First-principles data

Task: estimate the AM05 result for HfTi₂Ga₂ in P4/mbm, #127 (remark: doubtful: it includes the strain energy of another functional's geometry).
Answer: enthalpy of formation -0.47 eV/atom

Task: estimate the optPBE-vdW result for Nb₃MoRu(110) surface in Cmcm, #63 (8.7 Å thin film) (remark: doubtful: it includes the strain energy of another functional's geometry).
Answer: surface energy γ 2.74 J/m^2

Q: What does vdW-DF-cx give for neutral antisite Sn on the Pt sublattice (site 1 of 2) in a sheet of SnPt₃S₈ (supercell size: 36 atoms, reference: pure elements) (remark: doubtful: it includes the strain energy of another functional's geometry)?
A: The formation energy E_f is -0.49 eV.

Q: What does optB88-vdW give for the (11-20) surface of Ba2Pd6AlSb in R-3m (13.7 Å film) (remark: doubtful: the cells may differ in a second way, such as a distortion that only some of them made, so their differences needn't come from the stated change)?
A: The DOS within ~0.2 eV of EF is 0.479 states/eV per atom.

Q: What does vdW-DF2 give for Ni₂Ge₃O₈ in C2/m, #12?
A: The highest spin moment of any atom is 1.618 Bohr magnetons.

Task: estimate the DFT (r2SCAN) result for NbWMo₂C₂(001) surface in P2₁, #4 (12.1 Å thin film).
Answer: work function Φ 3.90 eV

Q: What does MACE-MPA-0+D3(BJ) (machine-learned potential) give for a 2D form of ordered MoS₀.₅Se₁.₅ in Pmc2₁, #26 (number of layers: 2)?
A: The cleaving energy is 0.53 J/m^2.

Q: What does DFT (r2SCAN) give for Mo substituting for V (13-fold site) in V2P in Pnma (1 in 16)?
A: The cell parameter a is 6.165 angstrom, the cell parameter along the b axis is 3.265 angstrom, the unit-cell parameter c is 7.528 angstrom, the average of the 13 shortest interatomic distances from the doping site is 2.769 angstrom and the volumetric strain based on volume per atom is 0.693 %.

Q: What does rev-vdW-DF2 give for Ti2Al5 in P-1?
A: The DOS within ~0.4 eV of EF is 0.611 states/eV per atom.

Task: estimate the rev-vdW-DF2 result for W2VSe6 in Cm.
Answer: DOS within ~0.4 eV of EF 0.413 states/eV per atom

Q: What does hybrid DFT (HSE06) give for a (101) surface slab of BaPt₄Al₄ (~8 Å thick, indexed on the ordered crystal's axes)?
A: The work function Φ is 4.19 eV.

Task: estimate the DFT (r2SCAN) result for ScHf₂Si₂(100) surface in P4/mbm, #127 (7.0 Å thin film).
Answer: surface energy γ 2.15 J/m^2

Task: estimate the DFT-PBEsol result for Ba₄Pb₂Bi₅ in P2/m, #10.
Answer: average volume per atom 37.3 Å^3/atom

Task: estimate the DFT (r2SCAN) result for Co incorporated on the Pt sublattice (site 3 of 5) in RuPt₁₂Pd₃ in P4/mmm, #123 (on 1 of 24 sublattice sites) (remark: doubtful).
Answer: net μ_spin per cell 5.014 Bohr magnetons

Q: What does SCAN+rVV10 give for Ni incorporated on the Pt sublattice in a sheet of PtPdTe₃S (on 1 of 4 sublattice sites)?
A: The DOS within ~0.4 eV of EF is 0.405 states/eV per atom.

Q: What does DFT (r2SCAN) give for ZrPd2Cu in Pmmn?
A: The cell parameter a is 4.592 angstrom, the cell parameter along the b axis is 5.568 angstrom, the unit-cell parameter c is 4.861 angstrom, the ρ is 9.821 g/cc, the average nearest-neighbor distance is 2.728 angstrom and the closest atom–atom distance is 2.727 angstrom.

Task: estimate the hybrid DFT (HSE06) result for a neutral Rh-on-Pt antisite (4-fold site) in Ca2RhPt3Sn4 in P-4m2 (30-atom cell, from the pure elements) (remark: doubtful: it includes the strain energy of another functional's geometry).
Answer: formation energy E_f -0.11 eV

Q: What does DFT-PBEsol give for Ta₅Mo₄ in I4/mmm, #139?
A: The average volume per atom is 16.5 Å^3/atom.

Task: estimate the DFT-PBEsol result for P incorporated on the O sublattice (site 6 of 8) in Ga₃AlSiO₈ in Cm, #8 (on 1 of 16 sublattice sites) (remark: doubtful).
Answer: net μ_spin per cell 0.500 Bohr magnetons and highest spin moment of any atom 0.195 Bohr magnetons

Task: estimate the DFT-PBEsol result for IrCo₂Ni in P6̄m2, #187.
Answer: enthalpy of formation 0.08 eV/atom

Task: estimate the DFT (r2SCAN) result for a neutral Ga vacancy in CeGa₂ in P6/mmm, #191 (calculated in a cell of 24 atoms) (remark: doubtful: the cell isn't fully relaxed).
Answer: DOS within ~0.4 eV of EF 0.951 states/eV per atom, DOS spin polarization near EF 39.17 %, net μ_spin per cell 8.969 Bohr magnetons and highest spin moment of any atom 0.979 Bohr magnetons

Q: What does DFT (r2SCAN) give for Ir₂CuZn in P4mm, #99?
A: The cell parameter a is 2.727 angstrom and the unit-cell parameter c is 7.258 angstrom.

Task: estimate the hybrid DFT (HSE06) result for the (11-20) surface of Zr4GaPN2 in P-6m2 (5.0 Å film).
Answer: theoretical band-gap energy 0.00 eV

Q: What does DFT-PBEsol give for Ga incorporated on the Ge sublattice in YAlGeO₅ in Pbam, #55 (on 1 of 4 sublattice sites)?
A: The net μ_spin per cell is 0.971 Bohr magnetons and the highest spin moment of any atom is 0.145 Bohr magnetons.